a collision-limit estimate on r2SCAN-D4//PBE0-D3(BJ) gives the gas-phase reaction GaH2Me → GaH2 + Me (remark: not checked against measurements) a log10 of the upper-bound first-order rate constant (s⁻¹) in the high-pressure limit at 200 °C of -14.5, a log10 of the upper-bound first-order rate constant (s⁻¹) in the high-pressure limit at 300 °C of -8.9 and a log10 of the upper-bound first-order rate constant (s⁻¹) in the high-pressure limit at 400 °C of -4.9.
a collision-limit estimate on r2SCAN-D4//PBE0-D3(BJ) predicts that the gas-phase reaction Ag(C5Me5) → Ag + C5Me5 (remark: not checked against measurements) has a log10 of the upper-bound first-order rate constant (s⁻¹) in the high-pressure limit at 200 °C of 5.1, a log10 of the upper-bound first-order rate constant (s⁻¹) in the high-pressure limit at 300 °C of 7.2 and a log10 of the upper-bound first-order rate constant (s⁻¹) in the high-pressure limit at 400 °C of 8.7.
a collision-limit estimate on ωB97M(2)//PBE0-D3(BJ) predicts that the gas-phase reaction Ge(OtBu)4 → Ge(OtBu)3 + OtBu (remark: not checked against measurements) has a log10 of the upper-bound first-order rate constant (s⁻¹) in the high-pressure limit at 200 °C of -22.9, a log10 of the upper-bound first-order rate constant (s⁻¹) in the high-pressure limit at 300 °C of -15.1 and a log10 of the upper-bound first-order rate constant (s⁻¹) in the high-pressure limit at 400 °C of -9.7.
a collision-limit estimate on PBE0-D3(BJ) gives the gas-phase reaction WO2H2 → WO2H + H (remark: not checked against measurements) a log10 of the upper-bound first-order rate constant (s⁻¹) in the high-pressure limit at 200 °C of -19.1, a log10 of the upper-bound first-order rate constant (s⁻¹) in the high-pressure limit at 300 °C of -12.7 and a log10 of the upper-bound first-order rate constant (s⁻¹) in the high-pressure limit at 400 °C of -8.3.
a collision-limit estimate on ωB97M-V//PBE0-D3(BJ) predicts that the gas-phase reaction GeCl(NMe2)3 → Ge(NMe2)3 + Cl (remark: not checked against measurements) has a log10 of the upper-bound first-order rate constant (s⁻¹) in the high-pressure limit at 200 °C of -29.0, a log10 of the upper-bound first-order rate constant (s⁻¹) in the high-pressure limit at 300 °C of -21.0 and a log10 of the upper-bound first-order rate constant (s⁻¹) in the high-pressure limit at 400 °C of -15.4.
a collision-limit estimate on CCSD(T)//PBE0-D3(BJ) gives the gas-phase reaction RhCl → Rh + Cl (remark: not checked against measurements; spin-orbit coupling is treated only roughly; a ground state's spin is unsure; the program warned about an electronic state) a log10 of the upper-bound first-order rate constant (s⁻¹) in the high-pressure limit at 200 °C of -27.2, a log10 of the upper-bound first-order rate constant (s⁻¹) in the high-pressure limit at 300 °C of -19.9 and a log10 of the upper-bound first-order rate constant (s⁻¹) in the high-pressure limit at 400 °C of -14.8.
a collision-limit estimate on CCSD(T)//PBE0-D3(BJ) gives the gas-phase reaction ScCp2(NEt2) → ScCp2 + NEt2 (remark: not checked against measurements) a log10 of the upper-bound first-order rate constant (s⁻¹) in the high-pressure limit at 200 °C of -15.3, a log10 of the upper-bound first-order rate constant (s⁻¹) in the high-pressure limit at 300 °C of -9.0 and a log10 of the upper-bound first-order rate constant (s⁻¹) in the high-pressure limit at 400 °C of -4.6.
a collision-limit estimate on ωB97M-V//PBE0-D3(BJ) gives the gas-phase reaction B(NCO)3 → B(NCO)2 + NCO (remark: not checked against measurements) a log10 of the upper-bound first-order rate constant (s⁻¹) in the high-pressure limit at 200 °C of -41.9, a log10 of the upper-bound first-order rate constant (s⁻¹) in the high-pressure limit at 300 °C of -31.2 and a log10 of the upper-bound first-order rate constant (s⁻¹) in the high-pressure limit at 400 °C of -23.7.
a collision-limit estimate on PBE0-D3(BJ) gives the gas-phase reaction PH2(SiMe3) → PH2 + SiMe3 (remark: not checked against measurements) a log10 of the upper-bound first-order rate constant (s⁻¹) in the high-pressure limit at 200 °C of -15.8, a log10 of the upper-bound first-order rate constant (s⁻¹) in the high-pressure limit at 300 °C of -9.9 and a log10 of the upper-bound first-order rate constant (s⁻¹) in the high-pressure limit at 400 °C of -5.8.
a collision-limit estimate on ωB97M(2)//PBE0-D3(BJ) predicts that the gas-phase reaction BBr3(SMe2) → BBr3 + Me2S (remark: not checked against measurements) has a log10 of the upper-bound first-order rate constant (s⁻¹) in the high-pressure limit at 200 °C of 9.4, a log10 of the upper-bound first-order rate constant (s⁻¹) in the high-pressure limit at 300 °C of 10.9 and a log10 of the upper-bound first-order rate constant (s⁻¹) in the high-pressure limit at 400 °C of 12.0.
a collision-limit estimate on ωB97M-V//PBE0-D3(BJ) gives the gas-phase reaction GaH2Me → GaHMe + H (remark: not checked against measurements) a log10 of the upper-bound first-order rate constant (s⁻¹) in the high-pressure limit at 200 °C of -19.9, a log10 of the upper-bound first-order rate constant (s⁻¹) in the high-pressure limit at 300 °C of -13.4 and a log10 of the upper-bound first-order rate constant (s⁻¹) in the high-pressure limit at 400 °C of -8.8.
a collision-limit estimate on PBE0-D3(BJ) predicts that the gas-phase reaction W(CO)5(PMe3) → W(CO)4(PMe3) + CO (remark: not checked against measurements) has a log10 of the upper-bound first-order rate constant (s⁻¹) in the high-pressure limit at 200 °C of -4.7, a log10 of the upper-bound first-order rate constant (s⁻¹) in the high-pressure limit at 300 °C of -0.7 and a log10 of the upper-bound first-order rate constant (s⁻¹) in the high-pressure limit at 400 °C of 2.1.
a collision-limit estimate on PBE0-D3(BJ) predicts that the gas-phase reaction Ge(C5Me5)2 → Ge(C5Me5) + C5Me5 (remark: not checked against measurements) has a log10 of the upper-bound first-order rate constant (s⁻¹) in the high-pressure limit at 200 °C of -4.7, a log10 of the upper-bound first-order rate constant (s⁻¹) in the high-pressure limit at 300 °C of 0.0 and a log10 of the upper-bound first-order rate constant (s⁻¹) in the high-pressure limit at 400 °C of 3.3.
a collision-limit estimate on ωB97M-V//PBE0-D3(BJ) predicts that the gas-phase reaction SnCl2(NH2)2 → SnCl2(NH2) + NH2 (remark: not checked against measurements) has a log10 of the upper-bound first-order rate constant (s⁻¹) in the high-pressure limit at 200 °C of -14.8, a log10 of the upper-bound first-order rate constant (s⁻¹) in the high-pressure limit at 300 °C of -9.0 and a log10 of the upper-bound first-order rate constant (s⁻¹) in the high-pressure limit at 400 °C of -5.0.
a collision-limit estimate on CCSD(T)//PBE0-D3(BJ) gives the gas-phase reaction As(NMe2)3 → As(NMe2)2 + NMe2 (remark: not checked against measurements) a log10 of the upper-bound first-order rate constant (s⁻¹) in the high-pressure limit at 200 °C of -6.4, a log10 of the upper-bound first-order rate constant (s⁻¹) in the high-pressure limit at 300 °C of -1.7 and a log10 of the upper-bound first-order rate constant (s⁻¹) in the high-pressure limit at 400 °C of 1.5.
a collision-limit estimate on ωB97M(2)//PBE0-D3(BJ) gives the gas-phase reaction Hf(NCO)(NMe2)3 → Hf(NMe2)3 + NCO (remark: not checked against measurements) a log10 of the upper-bound first-order rate constant (s⁻¹) in the high-pressure limit at 200 °C of -42.7, a log10 of the upper-bound first-order rate constant (s⁻¹) in the high-pressure limit at 300 °C of -31.9 and a log10 of the upper-bound first-order rate constant (s⁻¹) in the high-pressure limit at 400 °C of -24.4.